First-principles data

[HSE06 hybrid DFT] diamond cubic Si (Fd-3m), Bi on Si's site next to interstitial O: pair binding energy (Bi_Si[+1] + O_i[0] -> (Bi_Si-O_i)[+1], positive = bound) = -0.05 eV
[r2SCAN+rVV10] Rb2AgAsS4 (P-1), (001) surface, ending in S over Rb, from the bulk band edges: electron affinity = 2.66 eV
[r2SCAN meta-GGA] monoclinic hafnium(IV) oxide (P2_1/c), Sr_Hf–Si_Hf complex (remark: some electrons of Si_Hf–Sr_Hf(-4) may be the host's own; some electrons of Si_Hf(-2) may be the host's own): pair binding energy (Si_Hf[-2] + Sr_Hf[-2] -> (Si_Hf-Sr_Hf)[-4], positive = bound) = -0.23 eV
[HSE06 hybrid DFT] MgCd3O4 (Pmmm), O vacancy, site 1e at 0 0.5 0 (remark: further charges may be stable): (+2/+1) thermodynamic transition level above the valence band edge = 1.27 eV, (+2/+1) thermodynamic transition level below the conduction band edge = 0.01 eV, (+1/0) thermodynamic transition level above the valence band edge = 1.29 eV, donor ionization energy (+1/0) = 0.00 eV
[HSE06 hybrid DFT] HfxSn1−xO2 (x = 0.75) (P2_1/c), random substitutional alloy: calculated band gap E_g = 5.01 eV
[r2SCAN meta-GGA] monoclinic zirconium(IV) oxide (P2_1/c), Ti_Zr–La_Zr complex (remark: the host may rearrange around La_Zr–Ti_Zr(+1); the host may rearrange around La_Zr–Ti_Zr(+2)): (+2/+1) thermodynamic transition level above the valence band edge = -0.43 eV
[r2SCAN meta-GGA] rutile-type PdF2 (P42/mnm), (100) surface, ending in F over Pd: energy of occupied surface states above the valence band maximum = 0.37 eV, unoccupied surface-state position below the conduction band edge = 0.52 eV, azimuthally averaged tensile surface stress = 1.0 N/m
[r2SCAN+rVV10 with HSE06 band edges] hexagonal dirubidium disulfide (P-62m), P_S defect, 4h (1/3, 2/3, z) site with z = 0.18: 300 K emission peak width (FWHM) for capture of a VBM hole by the -1 charge state = 0.45 eV
[r2SCAN with HSE06 band edges] LaBiCu2O2S2 (P4mm), interstitial H: (+1/0) thermodynamic transition level above the valence band edge = 1.42 eV, donor ionization energy (+1/0) = 0.00 eV
[r2SCAN+U] β-BaV2P4O14(01-1) slab, terminated by O (out of VO), with V (out of VO) and O beneath, from the bulk band edges: ionisation energy = 5.74 eV
[r2SCAN with HSE06 band edges] Sn2O(CN2) (Pccn), Sn on N's site: ZPL energy for hole capture by the -1 charge state = 1.10 eV, reorganization energy for hole capture by the q = -1 defect = 0.40 eV, mean phonon energy ħω for hole capture at q = -1 = 55 meV, classical energy barrier for hole capture by multiphonon emission at charge -1 = 0.31 eV, emission peak energy for radiative hole capture in charge state -1 = 0.71 eV, 300 K emission peak width (FWHM) for capture of a VBM hole by the -1 charge state = 0.39 eV
[r2SCAN meta-GGA] hollandite-type Mn4AgO8: mean atomic volume = 10.3 Å³ per atom
[r2SCAN meta-GGA] NbxNi1−xB (x = 0.733) (Cmcm), random substitutional alloy: mean atomic volume = 10.7 Å³ per atom
[r2SCAN meta-GGA] tetragonal Pt4Ti2HfSb4(001) slab (I-42m), terminated by a half-occupied layer of HfSb2, with 2 Pt beneath: azimuthally averaged tensile surface stress = 0.7 N/m
[HSE06 hybrid DFT] rhombohedral lanthanum aluminium oxide (R-3c), Sr_La–N_O complex: pair binding energy (neutral defects, positive = bound) = 1.29 eV
[r2SCAN meta-GGA] rhombohedral strontium hexafluorogermanate(01-12) slab (R-3), F-terminated, with 2 F beneath, from the bulk band edges: ionisation energy = 9.83 eV